δ-HfN, S at the N position, sublattice concentration 1/16; DFT (PBE) (remark: doubtful); substitution energy: 2.90 eV
ScMnAu4 (C2/m), (010) surface, 7.2 Å film; DFT (PBE); average DOS within approximately ±0.2 eV of the Fermi level: 0.552 states/eV per atom; spin polarization near EF: -7.18 %; highest spin moment of any atom: 4.084 Bohr magnetons
orthorhombic Ni₂GaAs (Pmn2₁), (010) surface plane, 10.9 Å thin film; DFT-LDA; E_vac − EF: 4.50 eV
Mo3Se2S4, sheet; vdW-DF2; ionization potential (IP): 5.94 eV
Ti2Mo2CN (I-4m2), neutral N vacancy, 30-atom cell, from the pure elements; DFT (PBE) (remark: doubtful: it includes the strain energy of another functional's geometry); E_form: 2.80 eV
tetragonal Co₂NiSi₆ (I4/mmm), (100) surface plane, 7.5 Å thin film; r2SCAN+rVV10 (remark: doubtful: it includes the strain energy of another functional's geometry); surface energy per unit area: 2.07 J/m^2
monoclinic Bi₂Sb₂Se₃Te₃ (Cm), (010) surface plane, 8.4 Å thin film; DFT (PBE); electron affinity χ: 4.07 eV
Nb2W2S5Te2Se (Pm); r2SCAN+D3(BJ); atomic volume: 21.1 A^3/atom